Simulation summary

DFT (PBEsol) run on hexagonal TiPo (#194), Hf atom occupying a Ti lattice site, x_Hf = 12.5% finished: near-Fermi-level density of states (DOS, window half-width ≈ 0.4 eV) = 0.803 states/eV per atom
PET-OMat-S (machine-learned potential) run on trigonal Zr2Ti3NbN6 (#156), Hf atom occupying a Zr lattice site (site 1 of 2), on 1 of 8 sublattice sites finished: energy of substitution = -0.2 eV
HSE12s run on monoclinic HfMoPt4Si6 (#6), Ga atom occupying a Si lattice site (next to 2 Hf, 2 Mo and 2 Pt), on 1 of 12 sublattice sites finished: near-Fermi-level density of states (DOS, window half-width ≈ 0.4 eV) = 0.251 states/eV per atom
WC run on monoclinic Y2Sc2AlN5 (#12), (100)-oriented surface, d_slab = 14.1 Å (remark: doubtful: it includes the strain energy of another functional's geometry) finished: surface energy per unit area = 3.1 J/m^2
HSE06 hybrid DFT run on hexagonal Mg2FeGa3 (#194), neutral Mg-on-Fe antisite, 36-atom cell, μi = μi(pure element) (remark: doubtful: it includes the strain energy of another functional's geometry) finished: defect formation energy = 0.5 eV
vdW-DF3-opt2 run on Zr3FeAl3Si2 (P31m), neutral Fe-on-Si antisite, 27-atom cell finished: near-Fermi-level density of states (DOS, window half-width ≈ 0.4 eV) = 0.506 states/eV per atom
HSE06 hybrid DFT run on hexagonal NbAu2 (#191), Cd atom occupying a Nb lattice site, on 1 of 9 sublattice sites finished: near-Fermi-level density of states (DOS, window half-width ≈ 0.4 eV) = 0.314 states/eV per atom
r2SCAN meta-GGA run on triclinic silica (SiO2) (#1), H atom occupying an O lattice site (site 3 of 8), on 1 of 32 sublattice sites (remark: doubtful: it includes the strain energy of another functional's geometry) finished: energy of substitution = 6.8 eV
r2SCAN meta-GGA run on MgCd5La8Ge2 (I4/mmm) finished: ΔEf = -0.5 eV per atom
r2SCAN meta-GGA run on Co5NiAl6 (P2/m), In substituting for Al (site 3 of 3), 1 in 18 finished: lattice parameter a = 6.388 Å, b-axis length = 2.842 Å, c lattice constant = 8.063 Å, average of the 8 shortest interatomic distances from the doping site = 2.537 Å, relative change in mean atomic volume = 1.835 %
r2SCAN meta-GGA run on tetragonal WCoNi2 (#139) finished: lattice parameter a = 3.503 Å, c lattice constant = 7.483 Å
HSE06 hybrid DFT run on hexagonal Ca3SeC3 (#187), (11-20)-oriented surface, d_slab = 8.1 Å finished: surface energy per unit area = 0.7 J/m^2
r2SCAN+D3(BJ) run on trigonal ordered Ga0.875Al0.125Se0.625S0.375 (#156), Ge atom occupying a Ga lattice site (site 4 of 7), on 1 of 21 sublattice sites finished: lattice parameter a = 3.700 Å, c lattice constant = 31.76 Å, average of the 4 shortest interatomic distances from the doping site = 2.469 Å, relative change in mean atomic volume = 0.397 %
r2SCAN meta-GGA run on Pd2Au3In2, (100) film, about 9 Å thick (on the ordered crystal's own axes), with Sn for the outermost Pd (remark: doubtful) finished: near-Fermi-level density of states (DOS, window half-width ≈ 0.2 eV) = 0.383 states/eV per atom
B1WC run on FrCu3S2 (P-3m1), Ag substituting for Cu, 1 in 18 finished: calculated widest gap in the density of states around EF = 2.735 eV, calculated occupied-unoccupied gap = 2.735 eV
HSE06 hybrid DFT run on orthorhombic ordered Ge2.5Si4.5C (#25), neutral Si vacancy defect (site 6 of 6), 32-atom supercell finished: near-Fermi-level density of states (DOS, window half-width ≈ 0.4 eV) = 0.143 states/eV per atom